We ran PET-OMat-S (machine-learned potential) on the (100) surface plane of lead tin sulfide Pb4SnS5 (space group I4/m) (18.6 Å slab) (remark: doubtful: the cells may differ in a second way, such as a distortion that only some of them made, so their differences needn't come from the stated change) and found that its surface energy is 0.21 J/m2. We ran optB88-vdW on the (001) surface of Ag2ClF2 (space group Fddd) (7.1 Å film) and found that its work function is 6.90 eV. We ran r²SCAN on Cd_Ga in Ti-Zn-Ga compound Ti3Zn2Ga (space group C2/m) (1/6 substitution) and found that its density of states within about 0.4 eV of the Fermi level is 0.865 states/eV per atom. We ran SevenNet-0 (machine-learned potential) on the Ti-Fe-Ir-In compound TiFeIrIn (space group F-43m) and found that its volume is 15.3 Å³/atom. We ran GGA-PBEsol on W_Al× (site 2 of 5) in W-Mo-Al compound WMoAl10 (space group P312) (36-atom cell, μi = μi(pure element)) and found that its defect formation energy is 0.95 eV. When the (001) surface of Pd2Ni (space group I4/mmm) (16.3 Å film) is calculated with MACE-MPA-0 (machine-learned potential), the surface energy is 1.50 J/m2. When an isolated sheet of iridium nickel selenide IrNi3Se8 (space group P-3m1) (3L) is calculated with r2SCAN+D3(BJ), the mean distance to the nearest neighbour is 2.386 Å, the height between the outermost atoms is 12.51 Å and the mean spacing of the layers is 4.999 Å. When Ge2 Se3 Sn2 Te1 (space group Cm) is calculated with GLLB-SC, the calculated band gap is 0.57 eV. When V_Fe× (6-fold site) in Y-Fe-Ni compound Y3Fe8Ni (space group R-3m) (36-atom cell, μi = μi(pure element)) is calculated with r²SCAN, the defect formation energy is 1.64 eV. When the (010) surface plane of Cr-Co compound CrCo5 (space group Cm) (7.4 Å slab) is calculated with r²SCAN (remark: doubtful: the cells may be in different spin or electronic states, so their differences needn't come from the stated change), the net moment is 1.70 μB/atom. We ran GGA-PBEsol on the copper zinc arsenide CuZnAs (space group Cmc21) and found that its density of states within about 0.4 eV of the Fermi level is 0.118 states/eV per atom. When the Sc-In compound Sc7In (space group Fm-3m) is calculated with r2SCAN+SOC (remark: doubtful: the average over energy may be far from the value at the Fermi level itself, and can even change the other way), the density of states within about 0.4 eV of the Fermi level is 1.392 states/eV per atom. We ran AM05 on Au substituting for Ru in RuNi3Al4 (space group Cmmm) (1 in 4) and found that its density of states within about 0.4 eV of the Fermi level is 0.462 states/eV per atom. When a (010)-oriented Ge1 Mo3 Si5 surface (space group Imm2) (14.4 Å slab) is calculated with HSE06 (remark: doubtful: it includes the strain energy of another functional's geometry), the surface energy is 3.14 J/m2. When As_Te (next to 2 Cd and 2 Zn) in Cd1 Se1 Te2 Zn2 (space group Cm) (1/12 substitution) is calculated with r²SCAN, the lattice constant a is 14.31 Å, the lattice constant b is 4.222 Å, the lattice constant c is 6.156 Å, the mean distance from the doped site to its 4 nearest neighbours is 2.513 Å and the change in volume per atom is -1.515 %. We ran PBEsol+DMFT on V_Ag× in Co-Ag-Cu compound Co2AgCu (space group I4/mmm) (36-atom host supercell) and found that its largest lasting moment of a d shell in the paramagnet is 1.570 μB and its largest instantaneous moment of a d shell is 1.836 μB.